{"compound": "Ti2CoGa3", "space_group": "P63/mmc", "system": "(10-10) facet, 13.0 Å slab", "method": "PBEsol", "density of states within about 0.2 eV of the Fermi level [states/eV per atom]": 0.932, "spin polarisation near the Fermi level [%]": -4.11, "largest spin moment on one atom [μB]": 0.561}
{"compound": "ScRhPtIn", "space_group": "I-4m2", "system": "(100) surface, 12.8 Å film", "method": "mBEEF", "density of states within about 0.2 eV of the Fermi level [states/eV per atom]": 0.424}
{"compound": "NbCu2", "space_group": "P6/mmm", "method": "WC", "density of states within about 0.2 eV of the Fermi level [states/eV per atom]": 0.297, "mean Fermi velocity [10⁵ m/s]": 5.489}
{"compound": "Sr2PdZn", "space_group": "R3m", "method": "vdW-DF3-opt2", "density of states within about 0.2 eV of the Fermi level [states/eV per atom]": 0.620}
{"compound": "VO2", "space_group": "I4/m", "system": "(100) facet, 15.0 Å slab", "method": "LDA", "density of states within about 0.2 eV of the Fermi level [states/eV per atom]": 0.457, "spin polarisation near the Fermi level [%]": 94.21, "largest spin moment on one atom [μB]": 1.170}
{"compound": "TiAs2-type HfSb2", "system": "(010) facet, 11.2 Å slab", "method": "rev-vdW-DF2", "density of states within about 0.2 eV of the Fermi level [states/eV per atom]": 0.671}
{"compound": "BaLaAu4", "space_group": "I-4m2", "system": "(100) surface, 8.4 Å film", "method": "r2SCAN", "density of states within about 0.2 eV of the Fermi level [states/eV per atom]": 0.489}
{"compound": "NpFe2Si2", "space_group": "I4/mmm", "system": "(100) surface, 3.9 Å film", "method": "PBEsol+SOC", "remark": "doubtful", "density of states within about 0.2 eV of the Fermi level [states/eV per atom]": 1.082, "largest spin moment on one atom [μB]": 1.038, "largest orbital moment on one atom, in size [μB]": 0.512}
{"compound": "HfNi2Si2", "space_group": "P4/nmm", "method": "HISS", "density of states within about 0.2 eV of the Fermi level [states/eV per atom]": 0.277}
{"compound": "BaNiCu2", "space_group": "R-3m", "system": "(11-20) facet, 4.2 Å slab", "method": "HSE06", "density of states within about 0.2 eV of the Fermi level [states/eV per atom]": 0.472}
{"compound": "MnCo4Ga5", "space_group": "P4/mmm", "system": "(110) facet, 5.9 Å slab", "method": "PBEsol", "density of states within about 0.2 eV of the Fermi level [states/eV per atom]": 0.818, "largest spin moment on one atom [μB]": 3.220}
{"compound": "TaMo2B2", "space_group": "P4/mbm", "system": "(100) facet, 9.1 Å slab", "method": "v2-sregTM", "density of states within about 0.2 eV of the Fermi level [states/eV per atom]": 0.568}
{"compound": "Nb2WTiO8", "space_group": "Cmmm", "system": "(100) facet, 10.2 Å slab", "method": "r2SCAN", "density of states within about 0.2 eV of the Fermi level [states/eV per atom]": 0.370}
{"compound": "LaCoBN", "space_group": "P4/nmm", "method": "HSEsol+SOC", "density of states within about 0.2 eV of the Fermi level [states/eV per atom]": 0.142}
{"compound": "Sc4CN", "space_group": "C2/m", "system": "(010) facet, 6.5 Å slab", "method": "r2SCAN+D3(BJ)", "density of states within about 0.2 eV of the Fermi level [states/eV per atom]": 0.911}
{"compound": "PtZnIn", "system": "thin film exposing the (110) face, approximately 11 Å thick, with Sn on the outermost In sites", "method": "HSE06", "density of states within about 0.2 eV of the Fermi level [states/eV per atom]": 0.343}